Simulation summary

Compound; Symmetry; System; Functional; Remark; Density of states within about 0.4 eV of the Fermi level [states/eV per atom]
TaNbMoP3; #156; C_i×, (0001)-oriented, in-plane biaxial strain of +1%, supercell size 24 atoms; PW91; -; 0.402
ZrCuSiAs; #129; V_Cu×, 32 atoms per supercell; optB86b-vdW; -; 0.201
PbSi4Ge5; Cm; neutral Pb-on-Si antisite (site 4 of 4), 30-atom cell; LDA; -; 0.123
Hf3Nb5C7N; Amm2; -; PBE; -; 0.312
WSiC2; #186; Ga_Si, 1 out of 8; MS2; -; 0.364
HgZnSeTe; #160; -; LDA; doubtful; 0.055
LaYCu2Sb4; #99; -; r2SCAN; -; 0.266
TiTaCN; #160; P_N, 25% P substitution; r2SCAN; -; 0.316